Relaxed structures from a DFT study of Bi on Mg's site in MgZnO2 (Pmc21)

They can include metastable forms and reference structures, such as a clean host or a free molecule. Learned potentials proposed many of the starting structures, and made any amorphous part.

A periodic cell (BiMg15O32Zn16, charge +3), relaxed in HSE06 with forces of up to 0.26 eV/Å left:
64
Lattice="-6.5291 5.614 5.1527 -6.5291 5.614 -5.1527 -6.5291 -5.614 5.1527" pbc="T T T"
Mg -6.526 4.568 -2.442
O -8.189 3.733 -1.982
O -4.864 3.733 -1.982
O -9.808 6.528 -1.96
Zn -11.403 3.908 -0.057
Zn -11.279 9.24 -0.055
Mg -9.686 0.931 -0.033
Mg -3.365 0.931 -0.033
Mg -6.526 0.979 0.001
Zn -8.168 3.735 -0.002
Zn -4.884 3.735 -0.002
Mg -9.787 6.545 0.013
Mg -13.055 6.571 0.017
Bi -13.06 0.93 0.128
O -6.526 4.731 0.53
O -11.381 1.891 0.605
O -8.148 1.879 0.61
O -4.903 1.879 0.609
O -13.055 4.669 0.609
O -9.782 4.685 0.611
O -11.413 7.449 0.608
O -13.055 10.225 0.642
Mg -6.526 4.589 2.487
Mg -9.792 -0.949 2.57
Mg -6.526 -0.933 2.559
Mg -3.26 -0.949 2.57
Zn -8.132 1.857 2.583
Zn -4.92 1.857 2.583
Mg -13.055 4.677 2.59
Mg -9.779 4.666 2.573
Zn -14.68 7.469 2.59
Zn -11.43 7.469 2.59
Zn -14.772 1.921 2.748
Zn -11.338 1.921 2.748
O -13.055 0.929 2.951
O -8.148 -1.871 3.154
O -4.904 -1.871 3.154
O -9.773 0.914 3.192
O -6.526 0.914 3.207
O -14.694 3.778 3.176
O -11.416 3.779 3.175
O -8.145 3.76 3.165
O -4.907 3.76 3.165
O -16.346 6.536 3.174
O -13.055 6.541 3.185
O -9.764 6.536 3.174
Zn -8.179 -1.706 5.095
Mg -13.055 0.966 5.065
Zn -8.303 3.626 5.098
Mg -9.794 0.932 5.166
Zn -14.665 3.786 5.164
Zn -11.446 3.786 5.163
O -14.667 1.868 5.691
O -11.443 1.868 5.69
O -8.201 -3.722 5.758
O -9.799 -0.929 5.764
O -8.168 1.835 5.761
O -16.334 4.707 5.751
O -13.055 4.721 5.753
O -9.777 4.707 5.751
Zn -14.789 1.931 7.64
Zn -11.321 1.931 7.639
Mg -9.802 -0.948 7.725
O -13.054 0.911 8.413

A periodic cell (BiMg15O32Zn16, charge +2, net moment 1 μB), relaxed in HSE06 with forces of up to 0.17 eV/Å left:
64
Lattice="-6.5291 5.614 5.1527 -6.5291 5.614 -5.1527 -6.5291 -5.614 5.1527" pbc="T T T"
Mg -6.53 4.604 -2.442
O -8.192 3.741 -1.985
O -4.867 3.741 -1.985
O -9.812 6.537 -1.971
Bi -13.061 0.936 0.037
Mg -9.694 0.952 -0.014
Mg -6.529 0.978 0.001
Mg -3.365 0.952 -0.014
Zn -8.177 3.744 -0.009
Zn -4.882 3.743 -0.009
Zn -11.394 3.882 -0.031
Mg -13.059 6.574 0.015
Mg -9.79 6.564 -0.003
Zn -11.332 9.271 -0.026
O -6.53 4.723 0.514
O -11.311 1.946 0.636
O -8.138 1.888 0.61
O -4.921 1.888 0.61
O -13.059 4.685 0.603
O -9.773 4.714 0.618
O -11.415 7.449 0.603
O -13.059 10.161 0.676
Mg -6.53 4.591 2.463
Mg -9.794 -0.941 2.568
Mg -6.529 -0.932 2.573
Mg -3.265 -0.941 2.568
Zn -8.14 1.871 2.588
Zn -4.919 1.871 2.588
Mg -13.059 4.682 2.581
Mg -9.779 4.679 2.583
Zn -14.687 7.478 2.583
Zn -11.43 7.478 2.583
Zn -14.748 1.919 2.712
Zn -11.369 1.919 2.712
O -13.058 0.937 3.064
O -8.157 -1.86 3.161
O -4.902 -1.86 3.161
O -9.777 0.923 3.182
O -6.529 0.923 3.204
O -14.698 3.791 3.17
O -11.419 3.791 3.17
O -8.145 3.77 3.17
O -4.914 3.77 3.17
O -16.347 6.55 3.186
O -13.059 6.546 3.183
O -9.77 6.55 3.185
Zn -8.194 -1.733 5.122
Mg -13.059 0.98 5.094
Mg -9.798 0.95 5.149
Zn -8.257 3.657 5.126
Zn -14.675 3.793 5.152
Zn -11.442 3.793 5.152
O -14.684 1.886 5.683
O -11.433 1.886 5.683
O -16.335 4.715 5.748
O -9.782 4.715 5.748
O -8.276 -3.669 5.788
O -9.815 -0.9 5.77
O -8.174 1.836 5.755
O -13.059 4.724 5.761
Zn -14.777 1.932 7.633
Zn -11.34 1.932 7.633
Mg -9.809 -0.935 7.736
O -13.059 0.922 8.222

A periodic cell (BiMg15O32Zn16, charge +1), relaxed in HSE06 with forces of up to 0.11 eV/Å left:
64
Lattice="-6.5291 5.614 5.1527 -6.5291 5.614 -5.1527 -6.5291 -5.614 5.1527" pbc="T T T"
Mg -6.529 4.62 -2.438
O -8.198 3.738 -1.984
O -4.861 3.737 -1.983
O -9.818 6.529 -1.97
Mg -9.714 0.969 0.006
Mg -6.53 0.969 -0.001
Mg -3.346 0.97 0.006
Zn -8.19 3.735 -0.012
Zn -4.87 3.735 -0.011
Zn -11.384 3.841 -0.005
Mg -13.059 6.569 0.013
Mg -9.796 6.568 -0.012
Zn -11.378 9.293 0
O -6.53 4.688 0.481
O -8.129 1.88 0.612
O -4.932 1.88 0.612
O -13.058 4.686 0.597
O -9.764 4.728 0.626
O -11.417 7.445 0.6
O -11.268 1.968 0.681
O -13.058 10.14 0.718
Mg -6.529 4.592 2.434
Mg -9.791 -0.945 2.566
Mg -6.529 -0.943 2.588
Mg -3.268 -0.945 2.566
Zn -8.146 1.871 2.59
Zn -4.913 1.871 2.591
Mg -13.058 4.679 2.572
Mg -9.773 4.682 2.592
Zn -14.691 7.479 2.579
Zn -11.426 7.479 2.579
Zn -14.734 1.912 2.696
Zn -11.384 1.912 2.695
O -13.059 0.94 3.135
O -8.161 -1.865 3.169
O -4.898 -1.865 3.168
O -9.77 0.916 3.182
O -6.53 0.92 3.202
O -14.698 3.803 3.171
O -11.419 3.802 3.171
O -8.138 3.767 3.175
O -4.92 3.767 3.175
O -13.058 6.545 3.181
O -16.346 6.555 3.195
O -9.77 6.555 3.195
Bi -6.532 -4.659 5.108
Zn -8.205 -1.772 5.148
Mg -9.792 0.955 5.14
Zn -14.683 3.8 5.146
Zn -11.434 3.8 5.146
Mg -13.058 0.98 5.159
Zn -8.209 3.679 5.153
O -14.708 1.904 5.66
O -11.409 1.905 5.66
O -16.339 4.717 5.748
O -9.777 4.718 5.747
O -8.323 -3.642 5.835
O -9.825 -0.885 5.778
O -8.171 1.831 5.753
O -13.059 4.72 5.772
Zn -14.757 1.919 7.621
Zn -11.359 1.918 7.621
Mg -9.815 -0.932 7.744
O -13.058 0.915 8.009

A periodic cell (BiMg15O32Zn16, charge +3), relaxed in DD-RSH-CAM with forces of up to 0.23 eV/Å left:
64
Lattice="-6.5291 5.614 5.1527 -6.5291 5.614 -5.1527 -6.5291 -5.614 5.1527" pbc="T T T"
Mg -9.783 4.675 -2.581
Mg -6.526 4.593 -2.441
O -8.18 3.743 -1.989
O -4.873 3.743 -1.989
O -9.804 6.53 -1.959
Zn -11.401 3.911 -0.055
Zn -11.277 9.241 -0.052
Mg -9.682 0.919 -0.032
Mg -3.37 0.919 -0.032
Mg -6.526 0.97 0.002
Zn -8.167 3.734 -0.004
Zn -4.885 3.734 -0.004
Mg -9.789 6.542 0.009
Mg -13.055 6.569 0.012
Bi -13.056 0.927 0.104
O -6.526 4.723 0.547
O -11.401 1.867 0.591
O -8.15 1.871 0.601
O -4.902 1.871 0.601
O -13.055 4.674 0.607
O -9.78 4.69 0.614
O -11.413 7.444 0.602
O -13.055 10.261 0.642
Mg -6.526 4.576 2.492
Mg -9.798 -0.94 2.572
Mg -6.526 -0.927 2.56
Zn -8.136 1.855 2.58
Zn -4.916 1.855 2.58
Mg -13.055 4.682 2.587
Mg -9.781 4.672 2.571
Zn -14.676 7.471 2.588
Zn -11.435 7.471 2.588
Zn -14.755 1.915 2.758
Zn -11.355 1.915 2.758
O -13.055 0.93 3.002
O -8.152 -1.862 3.152
O -4.9 -1.862 3.152
O -9.777 0.916 3.194
O -6.526 0.915 3.206
O -14.695 3.782 3.168
O -11.416 3.782 3.168
O -8.148 3.763 3.165
O -4.904 3.764 3.165
O -16.343 6.536 3.182
O -13.055 6.537 3.19
O -9.768 6.536 3.182
Zn -8.18 -1.703 5.098
Mg -13.055 0.954 5.09
Zn -8.305 3.627 5.101
Mg -9.793 0.928 5.161
Zn -14.662 3.784 5.159
Zn -11.448 3.784 5.159
O -8.18 -3.746 5.743
O -14.671 1.862 5.688
O -11.439 1.862 5.688
O -9.801 -0.924 5.766
O -8.168 1.831 5.754
O -16.33 4.705 5.755
O -13.055 4.719 5.759
O -9.78 4.705 5.756
Zn -14.804 1.938 7.635
Zn -11.306 1.939 7.635
Mg -9.8 -0.942 7.724
O -13.055 0.904 8.409

A periodic cell (BiMg15O32Zn16, charge +2, net moment 1 μB), relaxed in DD-RSH-CAM with forces of up to 0.16 eV/Å left:
64
Lattice="-6.5291 5.614 5.1527 -6.5291 5.614 -5.1527 -6.5291 -5.614 5.1527" pbc="T T T"
Mg -6.53 4.616 -2.456
O -8.187 3.751 -1.989
O -4.873 3.752 -1.989
O -9.81 6.537 -1.962
Bi -13.061 0.946 0.039
Mg -9.698 0.943 -0.019
Mg -3.361 0.943 -0.019
Mg -6.529 0.971 -0.001
Zn -8.174 3.743 -0.006
Zn -4.885 3.742 -0.006
Zn -11.395 3.878 -0.032
Mg -13.059 6.57 0.01
Mg -9.792 6.557 0
Zn -11.332 9.275 -0.029
O -6.529 4.716 0.536
O -11.321 1.93 0.628
O -8.141 1.877 0.601
O -4.918 1.877 0.601
O -13.059 4.686 0.603
O -9.775 4.712 0.617
O -11.416 7.45 0.597
O -13.059 10.196 0.662
Mg -6.53 4.597 2.478
Mg -9.796 -0.933 2.569
Mg -6.529 -0.925 2.569
Mg -3.263 -0.933 2.569
Zn -8.144 1.868 2.583
Zn -4.915 1.868 2.583
Mg -13.059 4.689 2.579
Mg -9.782 4.684 2.576
Zn -14.684 7.482 2.583
Zn -11.433 7.482 2.583
Zn -14.745 1.916 2.717
Zn -11.372 1.916 2.717
O -13.058 0.936 3.088
O -8.157 -1.854 3.155
O -4.902 -1.854 3.156
O -9.778 0.923 3.191
O -6.529 0.924 3.202
O -14.697 3.794 3.167
O -11.42 3.794 3.167
O -8.149 3.772 3.164
O -4.91 3.772 3.164
O -16.343 6.548 3.185
O -13.059 6.546 3.186
O -9.775 6.549 3.185
Zn -8.194 -1.736 5.12
Mg -13.059 0.965 5.11
Zn -8.256 3.662 5.123
Mg -9.796 0.943 5.153
Zn -14.674 3.791 5.154
Zn -11.443 3.791 5.153
O -8.172 1.836 5.749
O -14.686 1.88 5.683
O -11.431 1.88 5.682
O -8.267 -3.684 5.781
O -9.813 -0.902 5.769
O -16.334 4.714 5.752
O -13.059 4.723 5.762
O -9.783 4.714 5.752
Zn -14.779 1.931 7.637
Zn -11.338 1.932 7.636
Mg -9.806 -0.93 7.729
O -13.058 0.921 8.252

A periodic cell (BiMg15O32Zn16, charge +1), relaxed in DD-RSH-CAM with forces of up to 0.20 eV/Å left:
64
Lattice="-6.5291 5.614 5.1527 -6.5291 5.614 -5.1527 -6.5291 -5.614 5.1527" pbc="T T T"
Mg -6.529 4.626 -2.444
O -8.195 3.744 -1.987
O -4.864 3.744 -1.986
O -9.819 6.531 -1.963
Mg -9.712 0.961 0.005
Mg -6.53 0.962 0
Mg -3.347 0.962 0.005
Zn -8.185 3.736 -0.011
Zn -4.874 3.737 -0.011
Zn -11.382 3.839 -0.003
Mg -13.059 6.561 0.011
Mg -9.796 6.561 -0.011
Zn -11.378 9.29 0
O -6.53 4.689 0.496
O -8.13 1.874 0.604
O -4.931 1.874 0.604
O -13.058 4.685 0.601
O -9.763 4.727 0.628
O -11.417 7.439 0.595
O -11.271 1.958 0.675
O -13.058 10.149 0.714
Mg -6.529 4.606 2.443
Mg -9.793 -0.936 2.568
Mg -6.529 -0.937 2.587
Mg -3.266 -0.936 2.568
Zn -8.145 1.87 2.587
Zn -4.913 1.869 2.588
Mg -13.058 4.686 2.574
Mg -9.773 4.69 2.59
Zn -14.69 7.48 2.579
Zn -11.427 7.48 2.579
Zn -14.737 1.914 2.696
Zn -11.381 1.914 2.695
O -13.059 0.94 3.134
O -8.163 -1.858 3.164
O -4.896 -1.858 3.164
O -9.77 0.918 3.188
O -6.53 0.919 3.204
O -14.699 3.808 3.169
O -11.418 3.808 3.168
O -8.139 3.771 3.17
O -4.919 3.77 3.17
O -13.058 6.545 3.186
O -16.346 6.557 3.197
O -9.771 6.557 3.197
Bi -6.532 -4.661 5.113
Mg -9.792 0.948 5.141
Zn -14.683 3.797 5.146
Zn -11.434 3.797 5.146
Zn -8.207 -1.774 5.15
Mg -13.058 0.97 5.156
Zn -8.209 3.677 5.153
O -8.171 1.825 5.748
O -14.708 1.897 5.655
O -11.409 1.897 5.655
O -8.321 -3.652 5.831
O -9.826 -0.886 5.78
O -16.338 4.715 5.753
O -13.058 4.718 5.775
O -9.778 4.716 5.752
Zn -14.754 1.919 7.619
Zn -11.362 1.919 7.619
Mg -9.815 -0.924 7.743
O -13.058 0.92 8.027

A periodic cell (BiMg15O32Zn16, charge +3), relaxed in r2SCAN with forces of up to 0.34 eV/Å left:
64
Lattice="-6.5291 5.614 5.1527 -6.5291 5.614 -5.1527 -6.5291 -5.614 5.1527" pbc="T T T"
Mg -6.526 4.561 -2.442
O -8.194 3.729 -1.983
O -4.859 3.728 -1.983
O -9.812 6.521 -1.966
Mg -9.681 0.938 -0.026
Mg -3.369 0.939 -0.025
Mg -6.526 0.979 0.004
Zn -8.164 3.743 -0.003
Zn -4.888 3.742 -0.003
Zn -11.396 3.896 -0.049
Mg -13.055 6.564 0.018
Mg -9.787 6.552 0.005
Zn -11.29 9.242 -0.041
Bi -13.053 0.905 0.107
O -6.526 4.742 0.528
O -11.358 1.913 0.618
O -8.142 1.887 0.612
O -4.909 1.887 0.612
O -13.056 4.664 0.611
O -9.777 4.694 0.619
O -11.415 7.442 0.611
O -13.056 10.172 0.649
Mg -6.526 4.584 2.48
Mg -9.787 -0.956 2.571
Mg -3.267 -0.957 2.571
Mg -6.526 -0.932 2.566
Zn -8.134 1.862 2.588
Zn -4.92 1.863 2.587
Mg -13.056 4.677 2.591
Mg -9.777 4.668 2.582
Zn -14.685 7.465 2.593
Zn -11.425 7.465 2.593
Zn -14.767 1.917 2.746
Zn -11.343 1.919 2.745
O -13.055 0.921 2.959
O -8.143 -1.874 3.158
O -4.909 -1.875 3.158
O -9.77 0.908 3.187
O -6.526 0.916 3.21
O -14.693 3.78 3.17
O -11.416 3.781 3.169
O -8.144 3.764 3.171
O -4.909 3.764 3.172
O -16.355 6.537 3.182
O -13.055 6.54 3.188
O -9.754 6.538 3.182
Mg -13.055 0.973 5.043
Zn -8.187 -1.716 5.103
Zn -8.293 3.626 5.111
Mg -9.795 0.939 5.158
Zn -14.664 3.79 5.159
Zn -11.446 3.791 5.158
O -14.667 1.869 5.679
O -11.444 1.87 5.678
O -8.22 -3.7 5.771
O -9.806 -0.92 5.772
O -8.166 1.827 5.764
O -16.334 4.709 5.753
O -13.055 4.722 5.76
O -9.776 4.71 5.753
Zn -14.783 1.932 7.626
Zn -11.325 1.931 7.624
Mg -9.803 -0.947 7.736
O -13.054 0.922 8.349
